Formula; Symmetry; Functional; Calculated electronic band gap [eV]
C8H24Cl2N2O; C2/c, #15; HSE06 hybrid DFT; 6.91
TlCu2MnTe4; I-42m, #121; HSE06 hybrid DFT; 0.00